Calculated properties

A defect pair of Hf-site Ti and Hf-site Y in monoclinic hafnium dioxide (No. 14) (charge 0, spin 1/2, about C1 symmetry, nucleus: O with 3 Hf at 2.05 to 2.13 Å, 2.72 Å from the atom with the most spin) was studied in PBEsol on HSE06 geometries (remark: a lower, rearranged state exists), where its ¹⁷O isotropic hyperfine coupling constant equals -2.53 MHz, its ¹⁷O anisotropic hfi parameter (A∥ − a)/2 equals -6.22 MHz, its nuclear quadrupole coupling constant of ¹⁷O equals 0.64 MHz and its net unpaired spin inside the atomic Voronoi polyhedron equals 0.038 electrons. Within HSE06, a defect pair of O-site Cl and a F interstitial in m-zirconium oxide (charge +1, spin 1/2, on the O site with 3 Zr at a mean 2.09 Å, about C1 symmetry, nucleus: O with 3 Zr at 2.04 to 2.14 Å, 2.57 Å from the atom with the most spin) (remark: this charge is never the stable one) is found to have a ¹⁷O isotropic hyperfine coupling constant of -5.97 MHz, a ¹⁷O anisotropic hfi parameter (A∥ − a)/2 of -4.08 MHz, a nuclear quadrupole coupling constant of ¹⁷O of -0.86 MHz, an EFG asymmetry parameter η of 0.44, a net unpaired spin inside the atomic Voronoi polyhedron of 0.021 electrons and a net s-electron spin within the atom's projector augmented-wave sphere of 0.001 electrons. A defect pair of Al-site Mg and Al-site Si in θ-aluminium oxide (No. 12) (charge +1, spin 1/2, on the Al site with 4 O at a mean 1.77 Å and the Al site with 6 O at a mean 1.93 Å, about C1 symmetry, nucleus: O with 3 Al at 1.77 to 1.88 Å, 2.6 Å from the atom with the most spin) was studied in PBEsol on HSE06 geometries (remark: HSE06, which gave the structure, may spread the hole too far), where its ¹⁷O isotropic hyperfine coupling constant equals -8.50 MHz, its ¹⁷O anisotropic hfi parameter (A∥ − a)/2 equals -12.7 MHz, its nuclear quadrupole coupling constant of ¹⁷O equals 3.08 MHz and its net unpaired spin inside the atomic Voronoi polyhedron equals 0.079 electrons. Ti-site Hg in tetragonal strontium titanium oxide (No. 140) (charge -1, spin 1/2, about C1 symmetry, nucleus: O with 1 Ti at 1.76 Å, 1 Hg at 2.26 Å and 3 Sr at 2.48 to 2.88 Å, 2.26 Å from the atom with the most spin) was studied in r²SCAN on HSE06 geometries (remark: this charge is never the stable one; some of the distortion may be the host's own; in a test radical the isotropic part was over 25% off the all-electron value), where its ¹⁷O isotropic hyperfine coupling constant equals 7.86 MHz and its ¹⁷O anisotropic hfi parameter (A∥ − a)/2 equals 0.37 MHz. Within r²SCAN on HSE06 geometries, Y-site Bi in cubic yttrium(III) oxide (No. 206) (charge -1, spin 1/2, on the Y site with 6 O at a mean 2.28 Å, about C3 symmetry, nucleus: O with 3 Y at 2.20 to 2.30 Å and 1 Bi at 2.37 Å, 2.37 Å from the atom with the most spin, mean of 3 alike) (remark: this charge is never the stable one; in a test radical the isotropic part was over 25% off the all-electron value) is found to have a ¹⁷O isotropic hyperfine coupling constant of -24.9 MHz and a ¹⁷O anisotropic hfi parameter (A∥ − a)/2 of -7.09 MHz. A defect pair of Ge-site Al and Ge-site Ga in rutile germanium oxide (charge -1, spin 1/2, about Cs symmetry, nucleus: O with 2 Ge at 1.86 to 1.88 Å and 1 Al at 1.88 Å, 2.6 Å from the atom with the most spin, mean of 2 alike) was studied in PBEsol on HSE06 geometries, where its ¹⁷O isotropic hyperfine coupling constant equals -2.68 MHz, its ¹⁷O anisotropic hfi parameter (A∥ − a)/2 equals -7.78 MHz, its nuclear quadrupole coupling constant of ¹⁷O equals 5.74 MHz and its net unpaired spin inside the atomic Voronoi polyhedron equals 0.047 electrons. A defect pair of Zn-site Ag and Zn-site Li in zinc(II) oxide (charge 0, spin 1, about Cs symmetry, nucleus: O with 3 Zn at 2.01 to 2.02 Å and 1 Ag at 2.10 Å, 2.1 Å from the atom with the most spin) was studied in DD-PBE0 on HSE06 geometries, where its ¹⁷O isotropic hyperfine coupling constant equals -23.4 MHz, its ¹⁷O anisotropic hfi parameter (A∥ − a)/2 equals -30.5 MHz, its nuclear quadrupole coupling constant of ¹⁷O equals -7.16 MHz and its net unpaired spin inside the atomic Voronoi polyhedron equals 0.393 electrons. Within PBEsol on HSE06 geometries, a defect pair of Si-site Ga and Si-site P in α-quartz silicon dioxide (charge +1, spin 1/2, about C1 symmetry, nucleus: O with 2 Si at 1.59 to 1.64 Å, 2.59 Å from the atom with the most spin) (remark: HSE06, which gave the structure, may spread the hole too far) is found to have a ¹⁷O isotropic hyperfine coupling constant of -0.52 MHz, a ¹⁷O anisotropic hfi parameter (A∥ − a)/2 of -8.06 MHz, a nuclear quadrupole coupling constant of ¹⁷O of -4.83 MHz and a net unpaired spin inside the atomic Voronoi polyhedron of 0.048 electrons. Within DD-PBE0 on HSE06 geometries, Ti-site vanadium in anatase (titania) (charge 0, spin 1/2, about Cs symmetry, nucleus: O with 2 Ti at 1.91 to 1.97 Å and 1 V at 1.95 Å, 1.95 Å from the atom with the most spin, mean of 2 alike) is found to have a ¹⁷O isotropic hyperfine coupling constant of 2.05 MHz, a ¹⁷O anisotropic hfi parameter (A∥ − a)/2 of -3.59 MHz, a nuclear quadrupole coupling constant of ¹⁷O of -1.77 MHz and a net unpaired spin inside the atomic Voronoi polyhedron of 0.017 electrons. A defect pair of O-site F and Hf-site Y in zircon-type hafnium orthosilicate (charge +1, spin 1/2, about Cs symmetry, nucleus: O with 1 Si at 1.63 Å and 2 Hf at 2.13 to 2.25 Å, 2.72 Å from the atom with the most spin, mean of 2 alike) was studied in DD-PBE0 on HSE06 geometries, where its ¹⁷O isotropic hyperfine coupling constant equals -4.57 MHz, its ¹⁷O anisotropic hfi parameter (A∥ − a)/2 equals -6.23 MHz, its nuclear quadrupole coupling constant of ¹⁷O equals -2.52 MHz and its net unpaired spin inside the atomic Voronoi polyhedron equals 0.034 electrons. A defect pair of Mg-site Na and Mg-site Ti in magnesia (charge -1, spin 1, about C2v symmetry, nucleus: O with 6 Mg at 2.10 to 2.11 Å, 4.69 Å from the atom with the most spin, mean of 4 alike) was studied in HSE06, where its ¹⁷O isotropic hyperfine coupling constant equals -0.38 MHz, its ¹⁷O anisotropic hfi parameter (A∥ − a)/2 equals -0.13 MHz, its nuclear quadrupole coupling constant of ¹⁷O equals 0.05 MHz and its net unpaired spin inside the atomic Voronoi polyhedron equals 0.001 electrons. Within DD-PBE0 on HSE06 geometries, Ca on Ga's site next to Si on Ga's site in beta-Ga2O3 (C2/m) (charge +1, spin 1/2, on the Ga site with 4 O at a mean 1.84 Å and the Ga site with 6 O at a mean 2.00 Å, about C1 symmetry, nucleus: O with 3 Ga at 1.84 to 1.96 Å, 2.84 Å from the atom with the most spin) is found to have a ¹⁷O isotropic hyperfine coupling constant of -9.31 MHz, a ¹⁷O anisotropic hfi parameter (A∥ − a)/2 of -7.45 MHz, a nuclear quadrupole coupling constant of ¹⁷O of 4.56 MHz and a net unpaired spin inside the atomic Voronoi polyhedron of 0.040 electrons. Hf-site Zn in ordered Hf0.5Zr0.5O2 (No. 7) (polar orthorhombic phase, Hf and Zr in alternate (001) planes, charge -1, spin 1/2, about C1 symmetry, nucleus: O with 1 Hf at 2.00 Å, 1 Zr at 2.09 Å and 1 Zn at 2.16 Å, 2.68 Å from the atom with the most spin) was studied in HSE06 (remark: this charge is never the stable one), where its ¹⁷O isotropic hyperfine coupling constant equals -6.07 MHz, its ¹⁷O anisotropic hfi parameter (A∥ − a)/2 equals -6.35 MHz, its net unpaired spin inside the atomic Voronoi polyhedron equals 0.034 electrons, its net s-electron spin within the atom's projector augmented-wave sphere equals 0.001 electrons and its p-orbital spin population in the atom's PAW sphere equals 0.031 electrons.